Simulation summary

Task: estimate the MACE-MPA-0 (machine-learned potential) result for ordered Ba3Hf0.5Zr1.5O7 (Amm2).
Answer: energy of formation -3.30 eV per atom

Q: What does r²SCAN give for SrPd4In6 (I-42m)?
A: The energy of formation is -0.58 eV per atom.